Computed values

At the PBEsol on HSE06 geometries level, a Si dangling bond (backed by two O and one Si) (charge +1; 1.0 Å into the amorphous SiO2 from the interface; nearest its centre are Si at 0.0 Å, O at 1.6 Å and O at 1.6 Å) in a stack of SiO$_2$ on (110) silicon (remark: atoms' shifts narrowly missed their lab check; one small model of the interface) shows an initial-state Si 2p binding-energy shift caused by the defect (one atom 0.0 Å from the defect's centre) of 1.97 eV, an initial-state O 1s binding-energy shift caused by the defect (one atom 1.6 Å from the defect's centre, the lower in value of 2 sorts there) of 1.50 eV, an initial-state O 1s binding-energy shift caused by the defect (one atom 1.6 Å from the defect's centre, the higher in value of 2 sorts there) of 1.57 eV, an initial-state Si 2p binding-energy shift caused by the defect (one atom 2.3 Å from the defect's centre) of 1.04 eV, an initial-state Si 2p binding-energy shift caused by the defect (one atom 2.9 Å from the defect's centre) of 0.81 eV and an initial-state Si 2p binding-energy shift caused by the defect (one atom 3.0 Å from the defect's centre) of 0.78 eV.

At the DFT-HSE06 level, a C-for-O substitution neighboring a Mg-for-Si substitution (C$_{\mathrm{O}}$–Mg$_{\mathrm{Si}}$) in alpha-quartz silicon(IV) oxide (charge 0, spin 1, about C1 symmetry, nucleus: C with 1 O at 1.35 Å and 1 Si at 1.84 Å, part of the defect and with the most spin) (remark: the ground state is unsure) shows a principal ¹³C hyperfine value (smallest in size) of 112 MHz, a principal ¹³C hyperfine value (middle in size) of 222 MHz, a principal ¹³C hyperfine value (largest in size) of 237 MHz and a core-polarization part of the isotropic ¹³C hyperfine coupling of -83.4 MHz.

At the ωB97M-V/SMD//B3LYP-D4 level, the cleavage of the Si–O bond by aqueous NH$_2$O⁻ in the Si(OH)$_3$-OSiH$_3$ cluster model of SiO$_2$ (plus 3 explicit H2O, etchant conc. 1 M, proceeding associatively) (remark: this method missed its lab check; the change with temperature is unreliable) shows a Gibbs energy barrier at 80 °C (largest rise from the reactants or any minimum reached first) of 57.0 kJ/mol and a log10 of the Eyring rate per bond in s⁻¹ (80 °C, 1 mol/L of etchant) of 4.4.

According to DFT-r2SCAN, an interstitial N$_2$ molecule in a-GaZnO with Ga:Zn = 1:5 (cavity-adjacent position occupied in the 0 charge state by molecular N$_2$, both N atoms uncoordinated by metal, ε$_F$ at the CBM, chemical potential taken from N$_2$ gas) (remark: a learned potential made the glass; not checked against measurements; without dispersion; one site in one model) has a formation energy (charge 0) of 0.46 eV.

According to DFT-r2SCAN, an O atom (bonded to 4 In; 3.52 Å from the defect) at an O vacancy (charge +2; the missing O was bonded to 4 In; nearest metals In at 2.1 Å, In at 2.2 Å, In at 2.3 Å, In at 2.7 Å and In at 3.5 Å) in amorphous In2O3 (remark: not checked against measurements; a learned potential made the glass; the structure isn't a minimum in HSE06; includes a lasting rearrangement of the glass; without the cell's charged background, about 0.2 eV higher per unit of positive charge; with the core hole its sign may differ) has an initial-state O 1s binding-energy shift (relative to its element's mean in the defect-free film) of 0.60 eV and an initial-state O 1s binding-energy shift (relative to the same atom without the defect) of 0.30 eV.

At the CCSD(T)//ωB97X-D3(BJ) level, the gas-phase DEA reaction CF$_3$OH + e⁻ → CF$_2$OH + F⁻ (parent molecule: trifluoromethanol) (remark: not checked against measurements) shows a thermochemical threshold energy at 0 K of 2.12 eV.

According to scalar-relativistic MP2, a neutral Cr atom interacting with a neutral Cs atom in vacuum (lowest electronic state found, relative to the separated-atom limit) (remark: not checked against measurements; less sure, as one determinant describes the pair poorly) has an interaction energy (0.9 Å apart) of 265.9 eV, an interaction energy (1.5 Å apart) of 23.76 eV, an interaction energy (2.2 Å apart) of 2.000 eV, an interaction energy (2.4 Å apart) of 0.999 eV, an interaction energy (2.6 Å apart) of 0.428 eV and an interaction energy (2.8 Å apart) of 0.066 eV.

According to DFT-r2SCAN, Sc-doped Σ11 (113)[1-10] symmetric tilt grain boundary in fcc Rh (substitutional at a Rh site 2.3 Å from the GB plane, one solute per 0.84 nm²) (remark: this method missed its lab check) has a segregation energy from a substitutional site in bulk Rh (negative if bound) of 0.02 eV.

According to HSE06-D3(BJ)//r2SCAN+rVV10 with a CCSD(T) cluster correction, the etch step (*N)SiF3 + HF(g) + H2O(g) → *NH + H2O(g) + SiF4(g) (HF breaking the last Si-N back bond, with H2O as the proton's relay; once the site has reacted with 2 HF; the site also has a dative bond to *NH2) on a-Si$_3$N$_4$ surface model with 4.3 NH$_2$ sites and 4.3 NH sites per nm² (initial coordination shell of Si: three F at 1.61, 1.61 and 1.63 Å, two N at 1.72 and 2.15 Å, rupture of the 1.72 Å bond, supercell area 1.16 nm²) (remark: not checked against measurements; its edge-sharing tetrahedra may be unusually reactive; one patch of a glass that a learned potential made; one site of one small amorphous model; the surface is metastable, as it has a lower form) has a reaction energy (from the separated reactants to the separated products) of -0.50 eV, a reaction energy (from the separated reactants to the adsorbed products, before desorption) of -1.73 eV and a desorption energy of both gaseous products of 1.22 eV.

According to r2SCAN ΔSCF on r2SCAN+rVV10 geometries, an O atom (in C7H5CoO2; bonded to C, and to Si of the surface) of reacted CoCp(CO)2 (inserted into a surface Si-Si bond) on F-terminated Si(100)-(2×1) (one F per dimer atom) (areal coverage of 0.85 per square nanometer) (remark: its lab check passed, but had no case like this; other products may be lower) has a core-level O 1s binding energy (from the vacuum level of the adsorbate-free surface, calibrated to one measured line) of 538.09 eV.

According to r2SCAN+rVV10, polar o-HfO$_2$ with 6.25% of the cations replaced by Er and 1.56% of the O sites left vacant as compensation ((001) film, 0% biaxial strain, Hf$_{30}$Er$_2$O$_{63}$ SQS cell, single domain, axis 1 = long axis, axis 3 ∥ P (fluorite reference)) (remark: not checked against measurements) has a piezoelectric constant d33,f of a clamped film (along its normal) of -3.38 pm/V.

According to optB88-vdW//r2SCAN+rVV10, the reaction Ru(tmm)(CO)3 → Ru(tmm)(CO)2* + CO (Ru(tmm)(CO)3 = tricarbonyl(trimethylenemethane)ruthenium) at a full inhibitor layer of pyridine (bound by pyridine + H* → C5H6N*; 1.4 per nm²), less one molecule per cell, on amorphous TiO$_2$ with 4.1 OH/nm² (in-plane cell area 1.46 nm²) (remark: not checked against measurements; one patch of a glass that a learned potential made) has a reaction energy (from the separated reactants to the adsorbed products) of 0.19 eV and a reaction energy (from the separated reactants to the separated products) of 0.53 eV.

According to RPBE//rev-vdW-DF2, the (0 1 0) surface of orthorhombic rhodium monosilicide (Pnma) (axes: 5.6 × 3.1 × 6.4 Å) (remark: not checked against measurements) has a surface energy of 1.57 J/m².

According to r2SCAN+rVV10//rev-vdW-DF2, CH$_3$N(CH)CH$_2$(a) → CH$_3$N(CH)CH(a) + H(a) on RhAl(110)-Al/Rh (remark: not checked against measurements) has a reaction energy (each species adsorbed separately) of 0.26 eV.

According to r2SCAN-D4//ωB97X-D3(BJ), dissociative electron attachment to gas-phase SbOF$_2$ yielding SbOF⁻ + F (remark: not checked against measurements) has a thermochemical threshold energy at 0 K of 1.42 eV.

At the harmonic transition-state theory on optB88-vdW//rev-vdW-DF2 level, the reaction MoH2Cp2* + O* → MoH2(cyclo[CCHCHCHCH])(Cp)* + OH* on Mo(110) precovered with 11.4 O per nm² (slab cell with a surface area of 1.75 nm²) (remark: the same calculation in rev-vdW-DF2 missed its lab check on clean surfaces' barriers; the layer rearranges into a lower form than its reference; the layer has a lower arrangement that the search missed; the layer rearranges into a higher form than its reference, and a lower one may exist; may be too fast, as any rise to the separated fragments isn't counted) shows a log10 of the forward rate constant in s⁻¹ (200 °C, per site at unit coverages) of 1.1, a log10 of the forward rate constant in s⁻¹ (300 °C, per site at unit coverages) of 3.4 and a log10 of the forward rate constant in s⁻¹ (400 °C, per site at unit coverages) of 5.0.

At the rev-vdW-DF2 on r2SCAN+rVV10 geometries level, one W atom on free-standing monolayer 1H-MoS2 with Nb in place of one Mo (remark: the same calculation in r2SCAN+rVV10 missed its lab check; a lower state that displaces an atom of the sheet isn't counted) shows a binding energy (at its deepest site, against the free atom, positive if bound) of 4.61 eV and an energy relative to an adatom on the pristine sheet (at its deepest site) of -2.48 eV.

At the PBE0-D3(BJ) level, gaseous YCp3(thf) (thf: tetrahydrofuran) shows a dipole moment of 5.06 D, a HOMO energy of -5.26 eV, a calculated HOMO-LUMO gap of 4.78 eV, a zero-point energy of 975.0 kJ/mol, a standard entropy at 298 K of 612 J/(mol K) and a harmonic wavenumber of the strongest infrared band of 791 cm-1.

At the RPBE//rev-vdW-DF2 level, an adlayer of atomic C on Si-terminated IrSi(011) (axes b < a < c) (1.57 nm² cell) (remark: not checked against measurements; the surface itself rearranges; lies above a mixture of thinner and denser layers in rev-vdW-DF2) shows a mean formation energy per adsorbate (7.6 per nm², against CH4(g) and H2(g)) of 3.21 eV.

At the HSE06 ΔSCF on r2SCAN+rVV10 geometries level, a surface Hf atom (bonded to 6 O, and to 2 C of the adsorbate; 1.1 Å below the adsorbate-free surface's top heavy atom) beside intact adsorbed C2H4 on clean (-111) face of HfO$_2$ in the monoclinic phase (areal coverage of 0.76 per square nanometer) (remark: its lab check passed, but had no case like this; less sure for a transition metal in a compound) shows a core-level Hf 4f7/2 binding-energy shift (relative to the substrate's own line) of 0.34 eV.

According to DFT-r2SCAN, SiC (P63mc) (4H polytype, in shear on (0001) along [1-100], other stresses relaxed) has a volume change (at 1.4% shear strain) of 0.0 %, a volume change (at 3.5% shear strain) of 0.0 %, a volume change (at 7% shear strain) of 0.0 %, a volume change (at 10.5% shear strain) of -0.1 %, a volume change (at 14% shear strain) of -0.2 % and a volume change (at 17.5% shear strain) of -0.3 %.

According to r2SCAN+rVV10, the reaction [C5H7O2]* + Ru(PhEt)(Et-chd) → [C5H7O2]Ru(PhEt)* + Et-chd (Ru(PhEt)(Et-chd) = (1-ethyl-1,4-cyclohexadiene)(ethylbenzene)ruthenium) at a full inhibitor layer of acetylacetone (enol) (bound by Hacac → C5H7O2* + ½ H2; 2.5 per nm²) on pristine Ru(0001) (in-plane cell area 1.57 nm²) (remark: not checked against measurements; from a constrained structure, not a true saddle; the constraint may raise the top; the true top may be higher) has a transition-state energy (relative to the separated reactants) of 1.67 eV and an activation barrier (from the adsorbed state) of 2.71 eV.

According to LAK ΔSCF on r2SCAN geometries, a Ga atom (neighbours O at 1.84, 1.86 and 1.87 Å; H at 1.57 Å; nearest metal Ga at 2.97 Å; 1.57 Å from the defect) at an O vacancy holding one H (charge -1; as H on metal; the missing O was bonded to 3 Ga; nearest metals Ga at 1.8 Å, Ga at 1.9 Å, Ga at 2.3 Å, Zn at 3.1 Å and Zn at 3.2 Å) in amorphous Ga-Zn-O with Ga:Zn = 1:1 (remark: not checked against measurements; a learned potential made the glass; metals trap two of the electrons, and in HSE06 such forms are almost never as stable as charge +1; without the cell's charged background, about 0.2 eV higher per unit of positive charge) has a core-level Ga 2p binding-energy shift (relative to its element's mean in the defect-free film) of -0.10 eV.

According to r2SCAN on HSE06 geometries, a F interstitial (F$_{\mathrm{i}}$) in monoclinic indium gallium zinc oxide (P2/m) (Ga and Zn ordered in rows, charge 0, spin 1/2, about Cs symmetry, nucleus: O with 1 Ga at 1.90 Å and 2 Zn at 1.99 Å, 2.22 Å from the atom with the most spin) has a quadrupole coupling eQVzz/h of ¹⁷O of -4.92 MHz and a net spin on the atom (in its Voronoi cell) of 0.396 electrons.

According to DFT-r2SCAN, interfacial O in the Ru(0001)/bcc-Ta(110) coincidence-lattice supercell (lowest-energy site, 1 solute per 0.76 nm², 6:5 coincidence of surface cells, 19.5° rotation, Ta strained 0.2% and -1.8%) (remark: an idealized interface, with no sites tried inside the Ta) has a shortest O-Ta distance from the solute of 2.02 Å, a Bader charge of the O solute of -1.39 e and a Voronoi volume of the O solute of 11.0 Å³.

At the BEEF-vdW on rev-vdW-DF2 geometries level, an ordered monolayer of the thiol C11H24S (R-SH → RS* + ½ H2, R = undecyl) on bare Pt(111) (4.28 molecules per nm², 2 per cell) (remark: not checked against measurements) shows a reaction energy per molecule (from the uncoated surface and the gas, negative if favourable) of -1.79 eV and a work function of the uncoated surface of 5.92 eV.

At the r2SCAN-D4/SMD//B3LYP-D4 level, the reaction of HF with Si(OH)$_3$(CH$_2$SiH$_3$) in water to give SiH$_3$(CH$_3$) and SiF(OH)$_3$ (purely implicit solvation in pure water, undissociated molecules at 1 M) (remark: checked against only a few measurements; the continuum hydrates HF too weakly) shows a Gibbs energy of reaction at 25 °C of -136.6 kJ/mol.

According to ωB97M(2)//PBE0-D3(BJ), the gas-phase reaction FeCpMe(CO)2 → FeMe(CO)2 + Cp (remark: not checked against measurements; far from the other functionals; a ground state's spin is unsure) has a bond dissociation enthalpy at 298 K of 583.8 kJ/mol.

According to HSE06 ΔSCF, a Si atom (bonded to 4 O at 1.58 to 1.76 Å; 3.0 Å from the defect's centre; 5.4 Å into the amorphous SiO2 from the interface) at an O vacancy (charge +2; 3.0 Å into the amorphous SiO2 from the interface) in a stack of all-amorphous SiO$_2$-on-InGaZnO$_4$ stack (remark: atoms' shifts narrowly missed their lab check; one small model of the interface; includes a wider rearrangement of the stack; atoms move off their sites; the frozen core made Si's shifts 12% too large in test molecules; not converged with the cell's size) has a core-level Si 2p binding-energy shift (relative to the same atom without the defect) of 1.61 eV.

At the transition-state theory on r2SCAN-D4//PBE0-D3(BJ) level, the gas-phase reaction SiMeCl3 + NH3 → SiMeCl2(NH2) + HCl (remark: not checked against measurements; the barrier from the reactants' complex may be much higher) shows a log10 of the rate per molecule in s⁻¹ under 100 Pa of the co-reactant (200 °C) of -3.2, a log10 of the rate per molecule in s⁻¹ under 100 Pa of the co-reactant (300 °C) of -2.2 and a log10 of the rate per molecule in s⁻¹ under 100 Pa of the co-reactant (400 °C) of -1.5.

According to HSE06-D3(BJ)//r2SCAN+rVV10, the etch step (*NH)2(*O)Si(OH) + HF(g) → (*NH)(*O)SiF(OH) + *NH2 (HF breaking the Si-N back bond, with a neighbouring group of the surface as the proton's relay) on amorphous Si$_2$N$_2$O terminated with 1.7 NH$_2$, 3.4 OH and 3.4 NH groups per nm² (1.18 nm² slab cell, reaction at the Si with starting bonds of 1.62 and 1.66 Å to O and 1.70 and 1.73 Å to N, of which the 1.70 Å one is cleaved) (remark: its edge-sharing tetrahedra may be unusually reactive; one patch of a glass that a learned potential made; one site of one small amorphous model; the surface is metastable, as it has a lower form) has a calculated gap of the thin slab with its surface states (with the products adsorbed) of 5.22 eV.

At the TASK on r2SCAN geometries level, SiGe:Sn (F-43m, N_Sn = 8.7×10²⁰ cm⁻³, 3.7% of Si sites) (periodically doped ordered alloy, neutral impurities, r2SCAN cell parameters from before doping, excluding SOC) (remark: not checked against measurements) shows an energy of the conduction valley at L relative to the band edge (undoped host) of 0.541 eV and a change on doping in the energy of the conduction valley at L relative to the band edge of 0.006 eV.